First-principles data

## reaction Mo((CH3)3CN)2(N(CH3)2)2* → Mo(CH3C(CH2)(CH3)N)((CH3)3CN)(N(CH3)2)2* + H* on Si-terminated tetragonal MoSi2(112) precovered with 2.4 N(CH3)2 per nm², simulation cell of 1.65 nm² in the surface plane
optB88-vdW//rev-vdW-DF2 results
remark: the same calculation in rev-vdW-DF2 missed its lab check on clean surfaces' barriers; the layer rearranges into a higher form than its reference, and a lower one may exist; the clean surface was searched harder than the layer; it binds differently on the clean surface
difference in gas-referenced transition-state energy between the covered and clean surfaces (covered − clean): 0.64 eV

## clean, distorted cubic TaN(100) surface, surface Ta atom (bonded to 5 N, and to C of the adsorbate; 0.6 Å below the adsorbate-free surface's top heavy atom) beside intact adsorbed AlMe2Cl, adsorbed at a surface density of 0.65 × 10¹⁴ per cm²
r2SCAN on r2SCAN+rVV10 geometries results
remark: the thin slab distorts; the surface is metastable, as it has a lower form
Bader atomic charge q(Ta) in the electronic ground state: 1.71 e
q_Bader(Ta) with the core hole (hole charge included): 1.20 e

## amorphous In-Ga oxide (In:Ga = 1:2), O atom (bonded to 3 Ga; 3.21 Å from the defect) at an O vacancy (charge +2; the missing O was bonded to 2 In and 1 Ga; nearest metals Ga at 2.1 Å, In at 2.2 Å, In at 2.4 Å, Ga at 2.9 Å and Ga at 3.4 Å)
LAK on r2SCAN geometries results
remark: such values missed their lab check; a learned potential made the glass
¹⁷O C_Q: 5.58 MHz

## Si, point defect Na_i, charge +1, Td symmetry, local vibrational mode: the only one, mostly of atoms other than the defect's Na, 3-fold degenerate
RPBE at r2SCAN's lattice results
remark: may depend on the cell's size and k-points
harm. freq.: 525 cm-1

## a-SiO2 surface at a coverage of 4.1 OH/nm², band of the N-C stretch of CH2 bonded to C and N (mixed with the N-C stretch of CH3 bonded to N; 2 modes per cell) at the reacting site after the step O-H* + O-Hf(NEtMe)3* → (O)2Hf(NEtMe)2* + HNEtMe (earlier: Hf(NEtMe)4 binds at O-H and loses NEtMe as HNEtMe), lateral cell size 1.5 nm²
GGA-PBEsol results
remark: such values missed their lab check in r2SCAN+rVV10; one small patch, and a learned potential made the glass; the product may have lower forms
intensity-weighted centroid of the harmonic frequencies: 1160 cm-1

## the gas-phase dissociative ionization e⁻ + MoO2(NMe2)2 → MoO2(NMe2) + NMe2⁺ (rearranged) + 2 e⁻
r2SCAN-D4//ωB97X-D3(BJ) results
remark: not checked against measurements
0 K thermochemical threshold energy: 9.26 eV

## bare anatase TiO2(001), etch step COF2(g) → COF (on 1 O and 1 Ti) + F (on 1 Ti) (COF2 breaking its C-F bond), lateral cell area of 1.28 nm²
rev-vdW-DF2//r2SCAN+rVV10 results
remark: not checked against measurements; the surface is metastable, as it has a lower form
product energy with respect to the separated reactants: -2.62 eV

## clean Ag(111) single-crystal surface, ordered monolayer of the amine C18H39N (R-NH2 → RNH2*, R = octadecyl), 3.97 molecules/nm², 2 per cell
r2SCAN+rVV10 on rev-vdW-DF2 geometries results
remark: this kind of calculation missed its lab check; such changes were mostly too negative; not every molecule is bonded to the surface
WF shift vs. uncoated substrate: -1.56 eV

## wurtzite GaN co-doped with Be (12.5% of cation sites) and Ti (12.5% of cation sites), 0 GPa, one Ga36Be6Ti6N48 quasirandom supercell, spatially uniform +P to −P switching through P6_3/mmc
r2SCAN+rVV10 results
remark: this method missed its lab check; real films switch at far lower fields
homogeneous-switching coercive field from the path's steepest slope, forward: 27.1 MV/cm
Ec,int from the path's maximum slope, backward direction: 27.6 MV/cm

## uncovered (110) face of tantalum, surface Ta atom (bonded to 10 Ta, and to Mo and 2 Cl of the adsorbate; level with the adsorbate-free surface's top heavy atom; one of 2 alike) beside intact adsorbed MoCl5, adsorbed at a surface density of 0.81 × 10¹⁴ per cm²
r2SCAN ΔSCF on r2SCAN+rVV10 geometries results
remark: its lab check passed, but had no case like this; at best metastable, as a reacted form is lower
Ta 4f7/2 BE (vs. EF, one-point calibration to experiment): 22.08 eV
binding energy offset of the tantalum 4f7/2 photoemission peak from the substrate's own peak: 0.52 eV
initial-state contribution to the substrate-referenced tantalum 4f7/2 binding-energy shift: 0.49 eV
ΔBE_final(Ta 4f7/2) vs. substrate peak: 0.03 eV

## surface reaction CH3CH2I_ads → CH2CH2I_ads + H_ads on Mo(110) with 5.3 × 10¹⁴ cm⁻² of preadsorbed I, simulation cell of 1.12 nm² in the surface plane
RPBE//rev-vdW-DF2 results
remark: the barrier may be too high, as the path starts above the reactants' lowest state; any barrier to entering the layer is left out; the saddle is mainly another motion than the bond's breaking; further bonds break past the saddle
transition-state energy referenced to the vapour-phase reactant: 1.19 eV

## Mg3CdTe4 (magnesium cadmium telluride) (P-43m, cubic), point defect Ti_i, alloy with an ordered atomic arrangement
r2SCAN+rVV10 results
remark: the spin is unsure; a lower state may be missing
unpaired-electron count n_unp at a net charge of +3: 1
unpaired-electron count n_unp at a net charge of +2: 2
unpaired-electron count n_unp at a net charge of +1: 3
unpaired-electron count n_unp at a net charge of 0: 2
on-site magnetic moment of Ti in the +3 charge state, integrated over the PAW sphere: 0.94 μB
on-site magnetic moment of Ti in the +2 charge state, integrated over the PAW sphere: 1.63 μB

## Si3N4 (P63/m, hexagonal), cleavage along the (11-21) plane, β-Si3N4-type structure, a corrugated cut whose sides interlock by 0.52 Å, with Si outermost on both sides
HSE06 on r2SCAN geometries results
remark: not checked against measurements; a lower structure may be missing; may depend on the slab's thickness
ideal work of separation to form two surfaces relaxed with (1×1) periodicity: 5.77 J/m2

## MoO2Cl2* dissociation into MoOCl2* and O* on Si-terminated Mo3Si(110) with 7.4 preadsorbed Cl atoms per nm², simulation cell of 1.35 nm² in the surface plane
r2SCAN+rVV10//rev-vdW-DF2 results
remark: the same calculation in rev-vdW-DF2 missed its lab check on clean surfaces' barriers; the layer rearranges into a higher form than its reference, and a lower one may exist
transition-state energy relative to the adsorbed reactant: 0.37 eV
difference in gas-referenced transition-state energy between the covered and clean surfaces (covered − clean): 1.56 eV

## MgO (Fm-3m), B on Mg's site next to Ti on Mg's site, charge +1, C1 symmetry
PBEsol at r2SCAN's lattice results
mean separation of the defect's boron atom from 3 neighbouring oxygen atoms: 1.416 angstrom

## wurtzite ZnO (P63mc), In on Zn's site next to a vacancy of O, net spin 0 μB at charge +3 and 1 μB at charge +2, in a metastable form at charge +3
DD-r2SCAN + one-dimensional multiphonon theory with HSE06 coupling results
remark: one charge is never the lowest (negative U); the pair isn't bound at some charges; one vibration describes it poorly; from an extrapolated curve; such values missed their lab check badly, and real capture can be far faster
direct multiphonon electron capture cross-section at 300 K, charge state +3: 7.2e-15 cm²

## second intermediate of Zr-O bond breaking in the aqueous etching of ZrO2 by H2SO4 (modeled with the Zr(OH)3-OZr(OH)3 cluster), 3 further explicit waters, etchant at 1 mol/L, its parts already together, a path on which the metal first binds the new group; at this point: with the bond whole and a new group other than water on the metal
B3LYP-D4/C-PCM results
distance between the central Zr and the leaving O: 2.153 angstrom

## bare 4H-polytype SiC(11-20), C atom (bonded to 3 H and O) of intact adsorbed MeOH, adsorbed at a surface density of 0.93 × 10¹⁴ per cm²
r2SCAN ΔSCF on r2SCAN+rVV10 geometries results
remark: at best metastable, as a reacted form is lower
initial-state contribution to the substrate-referenced carbon 1s binding-energy shift: 2.49 eV

## In-Ga-Zn oxide (amorphous, 10:1:1 metal atomic ratio), In atom (with a share of the trapped electrons; neighbours O at 2.06, 2.16, 2.18 and 2.43 Å; nearest metal In at 2.85 Å; 2.09 Å from the defect) at an O vacancy holding one H (charge -1; as H on metal; the missing O was bonded to 3 In and 1 Zn; nearest metals In at 2.1 Å, In at 2.1 Å, Zn at 2.2 Å, In at 2.6 Å and Zn at 3.7 Å)
HSE06 on r2SCAN geometries results
remark: such values missed their lab check, which had only other elements; a learned potential made the glass; it may ionize in a larger cell; metals trap two of the electrons, and in HSE06 such forms are almost never as stable as charge +1
C_Q(¹¹⁵In): -233 MHz
asymmetry ηQ of the quadrupole coupling tensor: 0.56

## product-side complex in the gas-phase protolytic ligand exchange Rh(CH2CHCH2)(CO)2 + CH3CH2OH → Rh(CH3CH2O)(CO)2 + CH3CHCH2, singlet state
ωB97X-D3(BJ) results
length of the Rh–C bond that is cleaved in the reaction: 2.29 angstrom
Mayer bond order of the reaction's scissile Rh–C bond: 0.81
length of the H–O bond that is cleaved in the reaction: 4.27 angstrom
Mayer bond order of the reaction's scissile H–O bond: 0.00
distance between the Rh and O atoms that become bonded in the reaction: 1.96 angstrom
Rh-O MBO (bond formed on reaction): 0.59

## the aqueous cleavage of the Si-N bond of Si(NH2)2F-N(SiH3)2 (a cluster model of silicon nitride) by water (helped by NH3), 3 further explicit waters, etchant at 1 mol/L, an alternative to the lowest path found, associative path
ωB97M-V/C-PCM//B3LYP-D4 results
remark: this method missed its lab check; ωB97M-V's Si-N barriers are far below those from measured etch rates
activation free energy at 25 °C (largest rise from the reactants or any earlier minimum): 77.4 kJ mol⁻¹

## wet-etch reaction in which aqueous NH2O⁻ breaks the Si-Si bond of silicon modeled as a SiH(SiH3)(OH)-SiH3 cluster, with 3 extra explicit water molecules and 1 M etchant, via an associative route
ωB97M-V/C-PCM//B3LYP-D4 results
remark: this method missed its lab check
activation free energy at 25 °C (largest rise from the reactants or any earlier minimum): 33.4 kJ mol⁻¹
decadic logarithm of the Eyring–Polanyi rate per bond in s⁻¹ at 25 °C with etchant at 1 mol dm⁻³: 6.9

## SiHCl3* → SiHCl2* + Cl* elementary reaction on Si-terminated IrSi ((011) facet, axes b < a < c) with an Si precoverage of 7.6 per nm², simulation cell of 1.57 nm² in the surface plane
r2SCAN+rVV10//rev-vdW-DF2 results
remark: not checked against measurements; the surface itself rearranges; a pose with a barely broken bond is lower; an adsorbed state may be short-lived
reaction energy E_rxn, non-interacting separate adsorbates: -1.20 eV

## GaF3(01-12) surface at a six-coordinate site, reaction Ga* + 3 F* + 2 Zn(C2H5)2(g) → Ga vacancy + GaF(C2H5)2(g) + 2 ZnF(C2H5)(g) at a top Ga atom (originally bonded to 6 F), lateral cell area of 2.01 nm²
HSE06-D3(BJ)//r2SCAN+rVV10 results
remark: r2SCAN+rVV10 missed its lab check on which materials etch
overall reaction energy, normalized per atom removed: 3.23 eV

## Ta2C (tantalum carbide) (P-3m1, trigonal), solute Re atoms, Δμi ≤ 0 and vacancy E_f ≥ 0 as the only bounds on the rich limits, no limits from other compounds
optB86b-vdW on r2SCAN geometries results
remark: the same calculation in r2SCAN missed its lab check; this route is in doubt
equilibrium activation energy for diffusion by the Ta vacancy mechanism, relative to its most stable site (Ta-rich limit): 9.08 eV
activation energy for Ta-vacancy-mediated diffusion at equilibrium under C-rich conditions, referenced to the most stable site: 8.08 eV

## monoclinic HfO2, nearest-neighbor Li_i–Sn_Hf pair, charge 0, spin 1/2, about C1 symmetry, nucleus: O with 2 Hf at 2.03 to 2.13 Å, 1 Sn at 2.14 Å and 1 Li at 2.22 Å, 2.14 Å from the atom with the most spin
r2SCAN on HSE06 geometries results
remark: this charge is never the stable one; the sign means little, as η is near 1
eQV_zz/h at the ¹⁷O nucleus: 1.73 MHz

## SiO2/4H-SiC (polar faces), O vacancy with added F (charge +1; 0.9 Å into the amorphous SiO2 from the interface at the Si face (0001) of 4H-SiC; nearest its centre are F at 0.0 Å, Si at 1.7 Å and Si at 1.8 Å) in a stack
PBEsol on HSE06 geometries results
remark: atoms' shifts narrowly missed their lab check; one small model of the interface
mean initial-state Si 2p core-level shift (CLS) in binding energy due to the defect for 2 atoms at 3.5 Å from its centre: 0.45 eV
defect-induced initial-state O 1s core-level shift for one atom 3.5 Å from the defect center: 0.45 eV
mean initial-state Si 2p core-level shift (CLS) in binding energy due to the defect for 2 atoms at 3.6 Å from its centre: 0.45 eV

## HfO2/SiO2 on a (110)-oriented silicon substrate, O atom (bonded to 1 H at 0.98 Å and 2 Si at 1.73 to 1.86 Å; bonded to the added H; 0.8 Å into the amorphous SiO2 from the Si/SiO2 interface at the channel's lower face) at interstitial H (charge +1; 1.5 Å into the amorphous SiO2 from the Si/SiO2 interface at the channel's lower face) in a stack
HSE results
remark: one small model of the interface
oxygen partial atomic charge (IAO scheme, ground state): -0.73 e

## clean AlN(0001)-2×2 with Al adatoms, reaction SiH2Cl2(g) → SiH2Cl* + Cl* (dissociative adsorption; SiH2Cl goes to the Al rest atom and Cl to the Al adatom) at an adatom and the nearest rest atom (bare Al and bare Al), 1.00 nm² cell
rev-vdW-DF2//r2SCAN+rVV10 results
remark: not checked against measurements
ΔE from isolated reactants to the product in its lowest-energy configuration found: -2.50 eV

## antipolar Pbca phase of HfO2 with Sr substituted on 6.25% of the cation sites and 3.12% of the O sites vacant for charge compensation, lattice-matched to the polar phase's (111) plane under 0% biaxial strain, own minimum-energy orientation, cation disorder from a single Hf30Sr2O62 SQS
HSE06 on r2SCAN+rVV10 geometries results
remark: not checked against measurements
highest occupied state relative to that of the polar Pca2_1 film (anion alignment): -0.08 eV
ΔEC relative to the polar Pca21 film (aligned at the anions): 0.52 eV

## amorphous In-Ga-Zn oxide (In:Ga:Zn = 2:1:2), O atom (bonded to 1 In and 2 Ga; 3.19 Å from the defect) at an O vacancy (charge +2; the missing O was bonded to 2 In and 1 Ga; nearest metals Ga at 2.0 Å, In at 2.4 Å, In at 2.4 Å, Zn at 3.1 Å and Ga at 3.3 Å)
r²SCAN results
remark: not checked against measurements; a learned potential made the glass; without the cell's charged background, about 0.2 eV higher per unit of positive charge; with the core hole its sign may differ
O 1s XPS binding energy shift (initial-state approximation) referenced to the mean of all O sites in the defect-free film: 0.70 eV
initial-state oxygen 1s core-electron binding energy minus that of the same atom without the defect: 0.28 eV

## IrAl (Pm-3m), Li migration by the vacancy mechanism, on Ir's site, paired with a vacancy of Ir
RPBE on r2SCAN geometries results
remark: not checked against measurements; an upper bound; activation energies built on it missed their lab check
Em (3D): 4.28 eV
maximum saddle-point energy of the dopant-moving jumps, with the lowest dopant–vacancy pair as zero: 1.63 eV